{"formula": "pristine TiN (100) facet", "case": "surface Ti atom (bonded to 5 N, and to C of the adsorbate; 0.1 Å above the adsorbate-free surface's top heavy atom) beside intact adsorbed CH3, 0.86 nm⁻² coverage", "xc": "r2SCAN+rVV10", "shortest Ti-N bond distance [angstrom]": 2.12, "maximum Ti–N bond length [angstrom]": 2.27, "distance from surface Ti to the bonded C atom of the adsorbate [angstrom]": 2.16}